Relaxed structures from a DFT study of F on O's site next to Ti on Mg's site in MgO (Fm-3m)

They can include metastable forms and reference structures, such as a clean host or a free molecule. Learned potentials proposed many of the starting structures, and made any amorphous part.

A periodic cell (FMg79O79Ti, charge +2, net moment 1 μB), relaxed in r2SCAN:
160
Lattice="4.2038 8.4076 -8.4076 8.4076 8.4076 4.2038 8.4076 -8.4076 4.2038" pbc="T T T"
O 8.404 4.207 -6.302
Mg 4.203 6.185 -6.284
O 6.273 6.335 -6.312
Mg 6.416 8.408 -6.263
O 8.42 2.089 -4.197
Mg 10.489 2.145 -4.203
O 12.61 2.084 -4.192
O 2.104 4.207 -4.206
Mg 4.202 4.186 -4.189
O 6.301 4.205 -4.205
Mg 8.402 4.21 -4.202
O 10.514 4.205 -4.2
O 4.203 6.328 -4.223
Mg 6.305 6.3 -4.194
O 8.4 6.31 -4.209
Mg 10.51 6.313 -4.203
O 6.279 8.408 -4.22
Mg 8.422 8.408 -4.189
O 10.507 8.408 -4.205
Mg 12.611 8.408 -4.2
O 8.4 10.505 -4.209
Mg 10.51 10.502 -4.203
O 10.514 12.611 -4.2
O 12.61 14.732 -4.192
Mg 6.298 0 -2.1
O 8.398 0 -2.111
Mg 10.397 0 -2.06
F 12.611 0 -2.079
O 2.09 2.091 -2.089
Mg 4.204 2.105 -2.1
O 6.301 2.101 -2.099
Mg 8.392 2.112 -2.098
O 10.541 2.072 -2.109
O 14.68 2.072 -2.108
Mg 12.61 2.223 -2.081
O 4.199 4.204 -2.098
Mg 6.303 4.203 -2.099
O 8.41 4.199 -2.104
Mg 10.499 4.225 -2.098
O 12.61 4.225 -2.103
Mg 14.72 4.226 -2.095
O 16.812 4.201 -2.098
O 6.301 6.307 -2.103
Mg 8.405 6.304 -2.104
O 10.504 6.309 -2.102
Mg 12.609 6.319 -2.099
O 14.716 6.31 -2.095
Mg 16.812 6.303 -2.1
Mg 6.311 8.408 -2.089
O 8.401 8.408 -2.107
Mg 10.511 8.408 -2.105
O 12.608 8.408 -2.098
Mg 14.706 8.408 -2.101
O 16.828 8.408 -2.082
Mg 8.405 10.511 -2.104
O 10.504 10.506 -2.102
Mg 12.609 10.496 -2.099
O 14.716 10.505 -2.095
Mg 16.812 10.512 -2.1
Mg 10.499 12.59 -2.098
O 12.61 12.59 -2.103
Mg 14.72 12.59 -2.095
Mg 6.309 -2.104 0.002
O 8.414 -2.096 -0.006
Mg 10.508 -2.106 0.009
O 1.988 0 0.034
Mg 4.246 0 -0.001
O 6.309 0 0
Mg 8.394 0 0.015
O 10.535 0 -0.017
Mg 2.119 2.145 0.001
O 4.188 2.089 0.007
Mg 6.309 2.104 0.002
O 8.414 2.096 -0.006
Mg 10.508 2.106 0.009
O 12.611 2.08 -0.019
Mg 14.713 2.107 0.009
Mg 4.207 4.209 0.004
O 6.304 4.202 0.003
Mg 8.407 4.197 -0.004
O 10.511 4.201 -0.002
Mg 12.61 4.222 0.015
O 14.709 4.203 -0.002
Mg 16.809 4.198 0.002
Mg 6.304 6.299 -0.004
O 8.406 6.307 0.001
Mg 10.509 6.304 -0.007
O 12.605 6.31 0.007
Mg 14.705 6.307 0.004
O 16.828 6.319 0.007
Mg 18.897 6.262 0.001
Mg 8.408 8.408 -0.032
O 10.5 8.408 0.002
Mg 12.613 8.408 -0.005
O 14.705 8.408 0.006
Mg 16.769 8.408 -0.003
O 19.029 8.408 0.034
Mg 10.509 10.512 -0.007
O 12.605 10.505 0.007
Mg 14.705 10.509 0.004
Mg 12.61 0 0.123
Mg 6.304 -4.195 2.099
O 8.409 -4.201 2.105
Mg 10.51 -4.195 2.101
Mg 4.217 -2.111 2.107
O 6.306 -2.101 2.101
Mg 8.409 -2.096 2.102
O 10.514 -2.098 2.102
Mg 12.61 -2.111 2.12
O 4.211 0 2.093
Mg 6.315 0 2.107
O 8.413 0 2.099
Mg 10.5 0 2.121
O 12.612 0 2.127
Mg 4.217 2.111 2.107
O 6.306 2.101 2.101
Mg 8.409 2.096 2.102
O 10.514 2.098 2.102
Mg 12.61 2.111 2.12
O 14.708 2.101 2.101
Mg 6.304 4.195 2.099
O 8.409 4.201 2.105
Mg 10.51 4.195 2.101
O 12.607 4.204 2.105
Mg 14.711 4.205 2.105
O 16.818 4.208 2.1
O 6.315 6.316 2.116
Mg 8.407 6.266 2.071
O 10.498 6.317 2.115
Mg 12.612 6.303 2.104
O 14.708 6.307 2.105
Mg 16.8 6.296 2.105
O 18.948 6.336 2.095
O 8.406 8.408 2.11
Mg 10.543 8.408 2.052
O 12.596 8.408 2.121
Ti 8.407 8.408 4.11
Mg 8.407 -4.162 4.196
O 10.503 -4.203 4.21
O 8.408 -2.095 4.204
Mg 10.51 -2.094 4.209
O 12.614 -2.102 4.213
O 10.512 0 4.212
Mg 12.605 0 4.208
O 14.72 0 4.208
O 8.408 2.095 4.204
Mg 10.51 2.094 4.209
O 12.614 2.102 4.213
Mg 14.711 2.108 4.2
O 16.813 2.1 4.205
Mg 8.407 4.162 4.196
O 10.503 4.203 4.21
Mg 12.615 4.199 4.207
O 14.712 4.206 4.207
Mg 16.814 4.211 4.2
Mg 10.527 6.262 4.205
O 12.595 6.319 4.211
Mg 14.678 0 6.257
O 14.722 2.092 6.319
Mg 16.814 2.141 6.275

A periodic cell (FMg79O79Ti, charge +1, net moment 2 μB), relaxed in r2SCAN:
160
Lattice="4.2038 8.4076 -8.4076 8.4076 8.4076 4.2038 8.4076 -8.4076 4.2038" pbc="T T T"
Mg 4.202 6.3 -6.304
O 6.305 6.321 -6.322
Mg 8.408 6.3 -6.304
Mg 8.426 10.513 -6.286
Mg 6.305 8.398 -6.194
O 8.402 2.103 -4.203
Mg 10.484 2.112 -4.205
O 12.583 2.082 -4.204
O 2.104 4.204 -4.205
Mg 4.202 4.205 -4.205
O 6.303 4.205 -4.203
Mg 8.405 4.205 -4.203
O 10.507 4.204 -4.206
O 4.208 6.308 -4.207
Mg 6.304 6.294 -4.188
O 8.402 6.309 -4.208
Mg 10.508 6.305 -4.205
O 12.604 6.313 -4.206
O 6.304 8.404 -4.181
Mg 8.414 8.406 -4.189
O 10.502 8.408 -4.209
O 8.405 10.506 -4.203
Mg 10.511 10.509 -4.201
O 10.509 12.612 -4.205
Mg 12.601 12.596 -4.204
O 8.407 -0.001 -2.101
Mg 10.494 -0.002 -2.095
O 12.637 0.002 -2.128
O 2.102 2.082 -2.129
Mg 4.223 2.105 -2.121
O 6.305 2.098 -2.1
Mg 8.407 2.103 -2.101
O 10.509 2.098 -2.103
Mg 12.591 2.105 -2.082
O 14.712 2.082 -2.073
O 4.2 4.198 -2.098
Mg 6.307 4.204 -2.098
O 8.407 4.204 -2.101
Mg 10.507 4.204 -2.105
O 12.613 4.198 -2.105
Mg 14.712 4.22 -2.099
O 6.306 6.303 -2.097
Mg 8.407 6.304 -2.101
O 10.508 6.303 -2.106
Mg 12.611 6.308 -2.106
O 14.71 6.313 -2.094
Mg 16.81 6.308 -2.102
O 8.407 8.407 -2.101
Mg 10.51 8.405 -2.11
O 12.609 8.408 -2.104
Mg 14.712 8.408 -2.102
O 16.811 8.408 -2.1
Mg 8.407 10.511 -2.101
O 10.509 10.511 -2.106
Mg 12.612 10.507 -2.105
O 14.711 10.507 -2.099
Mg 16.811 10.507 -2.103
Mg 10.508 12.613 -2.103
O 12.614 12.613 -2.105
Mg 14.712 12.596 -2.092
Mg 6.32 -2.114 0.001
O 8.411 -2.105 0
Mg 10.51 -2.102 0
F 2.101 -0.123 0.001
Mg 4.315 -0.009 0.001
O 6.327 -0.004 0.001
Mg 8.415 -0.002 0.002
O 10.515 0 -0.006
Mg 12.602 -0.002 0.017
Ti 2.101 2.118 0.001
O 4.231 2.082 0.001
Mg 6.33 2.112 0.002
O 8.411 2.103 0.001
Mg 10.506 2.102 0.003
O 12.611 2.098 0.001
Mg 14.711 2.112 0.025
Mg 4.205 4.22 0.001
O 6.307 4.204 0.003
Mg 8.409 4.205 0
O 10.511 4.205 0.001
Mg 12.612 4.205 0.002
O 14.71 4.204 0.002
Mg 16.811 4.204 0.002
Mg 6.306 6.305 0.002
O 8.412 6.309 0.005
Mg 10.51 6.294 -0.015
O 12.606 6.308 0.004
Mg 14.711 6.305 0.001
O 16.81 6.303 0.001
Mg 18.901 6.294 0
Mg 8.4 8.406 -0.014
O 10.509 8.404 -0.021
Mg 12.619 8.406 -0.016
O 14.706 8.408 0.007
Mg 16.806 8.405 -0.001
O 18.894 8.404 0
Mg 20.907 8.399 0
Mg 10.51 10.519 -0.024
O 12.61 10.506 0
Mg 14.715 10.509 -0.002
Mg 10.509 8.398 1.991
Mg 6.304 -4.203 2.104
O 8.41 -4.21 2.105
Mg 10.51 -4.188 2.1
O 6.301 -2.099 2.098
Mg 8.411 -2.1 2.103
O 10.511 -2.094 2.095
Mg 12.61 -2.1 2.107
O 4.176 0.002 2.076
Mg 6.321 -0.002 2.111
O 8.41 0 2.101
Mg 10.509 0 2.103
O 12.612 0 2.105
Mg 14.711 -0.002 2.111
O 6.306 2.098 2.102
Mg 8.411 2.099 2.104
O 10.51 2.099 2.101
Mg 12.609 2.099 2.106
O 14.712 2.103 2.107
O 4.2 4.198 2.1
Mg 6.306 4.205 2.101
O 8.411 4.205 2.105
Mg 10.51 4.189 2.093
O 12.608 4.205 2.106
Mg 14.713 4.205 2.104
O 16.814 4.204 2.102
O 6.309 6.308 2.107
Mg 8.406 6.3 2.101
O 10.509 6.321 2.12
Mg 12.612 6.3 2.101
O 14.708 6.309 2.107
Mg 16.814 6.304 2.102
O 18.921 6.309 2.098
O 8.434 8.41 2.129
O 12.584 8.41 2.129
Mg 14.727 8.406 2.096
Mg 8.405 -4.188 4.203
O 10.509 -4.129 4.204
Mg 10.509 -2.082 4.204
O 12.618 -2.094 4.207
Mg 8.407 0 4.204
O 10.509 0.003 4.204
Mg 12.61 0 4.205
O 14.719 0 4.211
O 8.405 2.099 4.203
Mg 10.509 2.092 4.204
O 12.613 2.099 4.205
Mg 14.71 2.102 4.202
O 16.816 2.098 4.204
O 10.509 4.182 4.204
Mg 12.621 4.189 4.205
O 14.712 4.205 4.207
Mg 16.818 4.204 4.202
Mg 10.509 6.192 4.204
O 8.424 6.321 4.204
O 12.593 6.321 4.205
Mg 14.696 -0.002 6.298
O 14.712 2.098 6.307
Mg 16.795 2.105 6.287
O 12.607 4.205 6.303

A periodic cell (FMg79O79Ti, net moment 3 μB), relaxed in r2SCAN:
160
Lattice="4.2038 8.4076 -8.4076 8.4076 8.4076 4.2038 8.4076 -8.4076 4.2038" pbc="T T T"
Mg 4.203 6.311 -6.308
O 6.302 6.34 -6.334
O 8.425 8.406 -6.286
Mg 6.318 8.466 -6.214
O 8.402 2.104 -4.21
Mg 10.484 2.108 -4.209
O 12.525 2.068 -4.217
Mg 4.202 4.203 -4.203
O 6.305 4.212 -4.211
Mg 8.405 4.209 -4.207
O 10.503 4.205 -4.209
O 4.206 6.31 -4.208
Mg 6.303 6.308 -4.2
O 8.403 6.308 -4.207
Mg 10.512 6.3 -4.207
O 6.304 8.407 -4.179
Mg 8.418 8.413 -4.189
O 10.516 8.405 -4.198
O 8.418 10.511 -4.184
Mg 10.508 10.51 -4.201
O 12.613 10.508 -4.199
O 10.506 12.61 -4.199
Mg 12.594 12.599 -4.204
O 12.593 14.701 -4.208
O 2.091 2.068 -2.187
Mg 6.313 0.007 -2.103
O 8.406 0 -2.1
Mg 10.496 0.002 -2.094
O 12.622 0 -2.117
Mg 4.199 2.106 -2.087
O 6.321 2.102 -2.114
Mg 8.409 2.104 -2.106
O 10.503 2.097 -2.1
Mg 12.625 2.105 -2.108
O 4.204 4.204 -2.108
Mg 6.306 4.203 -2.102
O 8.41 4.204 -2.108
Mg 10.511 4.198 -2.11
O 12.606 4.203 -2.104
Mg 14.714 4.206 -2.091
O 16.821 4.211 -2.092
O 6.304 6.305 -2.104
Mg 8.406 6.303 -2.106
O 10.509 6.3 -2.11
Mg 12.613 6.301 -2.107
O 14.712 6.311 -2.093
Mg 16.81 6.302 -2.102
O 8.406 8.407 -2.103
Mg 10.513 8.403 -2.11
O 12.615 8.406 -2.105
Mg 14.713 8.405 -2.102
Mg 8.408 10.514 -2.099
O 10.514 10.511 -2.103
Mg 12.614 10.509 -2.103
O 14.714 10.509 -2.102
Mg 10.508 12.615 -2.101
O 12.615 12.615 -2.104
Mg 14.71 12.606 -2.095
O 14.708 2.156 -1.952
F 1.879 -0.232 -0.222
Mg 6.31 -2.098 0.005
O 8.41 -2.104 0.004
Mg 10.511 -2.107 0.003
O 6.33 0 0.005
Mg 8.414 -0.003 0.004
O 10.51 -0.003 -0.001
Mg 12.604 0.004 0.01
Mg 4.294 0.058 0.016
Ti 2.131 2.015 0.031
Mg 6.349 2.125 0.003
O 8.418 2.104 0.001
Mg 10.511 2.101 -0.003
O 12.597 2.101 0.017
Mg 14.711 2.126 0.045
O 4.352 2.156 -0.003
Mg 4.214 4.205 0.002
O 6.331 4.225 -0.001
Mg 8.413 4.21 -0.004
O 10.51 4.201 -0.006
Mg 12.613 4.203 0.001
O 14.709 4.227 0.03
Mg 16.81 4.202 0.005
Mg 6.306 6.304 -0.003
O 8.41 6.309 -0.007
Mg 10.51 6.29 -0.02
O 12.608 6.309 0.001
Mg 14.71 6.307 0.006
O 16.809 6.305 0.005
Mg 18.897 6.29 -0.001
Mg 8.393 8.408 -0.017
O 10.509 8.396 -0.036
Mg 12.621 8.41 -0.013
O 14.711 8.408 0.003
Mg 16.805 8.404 -0.002
O 18.88 8.395 -0.003
Mg 20.893 8.397 -0.01
Mg 10.51 10.517 -0.024
O 12.618 10.507 -0.007
Mg 14.712 10.512 0.001
O 10.511 12.614 -0.004
Mg 10.5 8.397 1.977
Mg 6.305 -4.204 2.104
O 8.411 -4.212 2.105
Mg 10.514 -4.223 2.114
Mg 4.2 -2.089 2.1
O 6.306 -2.102 2.099
Mg 8.414 -2.108 2.106
O 10.511 -2.104 2.1
Mg 12.609 -2.105 2.103
Mg 6.323 0.005 2.117
O 8.414 -0.002 2.105
Mg 10.509 -0.004 2.104
O 12.607 -0.001 2.104
Mg 14.708 -0.002 2.106
Mg 4.197 2.111 2.098
O 6.324 2.103 2.117
Mg 8.412 2.101 2.108
O 10.506 2.1 2.104
Mg 12.604 2.102 2.107
O 14.708 2.107 2.113
Mg 6.304 4.202 2.101
O 8.41 4.203 2.103
Mg 10.507 4.192 2.086
O 12.605 4.209 2.112
Mg 14.711 4.216 2.112
O 16.814 4.209 2.109
O 6.301 6.307 2.102
Mg 8.398 6.301 2.093
O 10.504 6.293 2.085
Mg 12.606 6.312 2.104
O 14.707 6.317 2.114
Mg 16.813 6.306 2.106
O 18.916 6.309 2.102
O 8.392 8.402 2.086
O 12.595 8.409 2.115
Mg 8.42 -4.223 4.206
O 10.526 -4.162 4.22
O 8.407 -2.105 4.202
Mg 10.513 -2.103 4.207
O 12.617 -2.097 4.203
Mg 8.411 -0.004 4.206
O 10.509 -0.001 4.204
Mg 12.607 -0.003 4.201
O 14.707 -0.001 4.198
Mg 10.507 2.095 4.205
O 12.606 2.102 4.203
Mg 14.709 2.104 4.203
O 16.806 2.101 4.193
O 10.505 4.186 4.203
Mg 12.615 4.199 4.205
O 14.706 4.213 4.208
Mg 16.818 4.203 4.207
Mg 10.492 6.199 4.188
O 12.581 6.341 4.204
O 12.604 -0.001 6.303
Mg 14.694 -0.001 6.289
Mg 12.606 2.102 6.302
O 14.698 2.101 6.294
Mg 16.813 2.096 6.303
O 12.603 4.213 6.299
